Simulation summary

Calculations on RbAgF6 (R-3m) (at 1.5 GPa) with r2SCAN yield a calculated E_gap of 1.97 eV. Experimentally, SiO2 (P3121) has a band gap of 9.0 eV (quartz, approximate). With PBE0@PBE, we obtain for α-quartz SiO2 (P3121) a calculated E_gap of 8.44 eV.